1. bare RuAl(110), surface Ru atom (bonded to H, 6 Al and 4 Ru, and to 2 C of the adsorbate; 0.2 Å above the adsorbate-free surface's top heavy atom; one of 2 alike) beside reacted GaEt3 (split into C2H5Ga (on Al and Ru) and 2 × C2H5 (on Ru)), coverage 1.00 per nm²: PBEsol ΔSCF on r2SCAN+rVV10 geometries (remark: its lab check passed, but had no case like this; other products may be lower) core-level Ru 3d5/2 binding-energy shift (relative to the substrate's own line) 0.45 eV